DFT results

When HfZr5Ir3 (Fmmm) (compare: mixture) is calculated with LDA against the same mixture, the LDA decomposition energy (compound minus competing-phase mixture) is 7 meV atom⁻¹.

We ran r2SCAN on BaMnFeAs2 (Cccm) and found that its crystal density is 5.86 g/cm3, its cohesive energy is 3.94 eV/atom and its density of states at the Fermi level is 0.052 per eV per atom.

We ran HSE06 on K3(CO3)F (R-3c) and found that its computed band gap Eg is 5.87 eV.

We ran r2SCAN on Li2Cu3Al (P-3m1) and found that its crystal density is 5.19 g/cm3, its decomposition energy ΔEd (compound minus competing phases) is 38 meV atom⁻¹, its cohesive energy is 3.18 eV/atom and its density of states at the Fermi level is 0.28 per eV per atom.

We ran r²SCAN+U on Mg2FeOsO6 (R3) and found that its average volume per atom is 10.5 Å3/atom.

When CsRbBa2Br6 (Immm) is calculated with r2SCAN, the crystal density is 3.54 g/cm3, the decomposition energy ΔEd (compound minus competing phases) is 66 meV atom⁻¹ and the cohesive energy is 3.63 eV/atom.

When ε-Ag2V4O11 (C2/m) is calculated with r2SCAN, the average binding energy of interstitial Li is 2.52 eV/atom, the volume expansion upon Li insertion is 2.8 %, the average Li intercalation voltage is 2.52 V, the inserted Li per f.u. is 2 and the E_hull of the Li-filled phase (that phase excluded from the hull) is 92 meV atom⁻¹.

We ran PBE on Ba2Cd2As2Se (R-3m) and found that its formation energy is -1.06 eV/atom.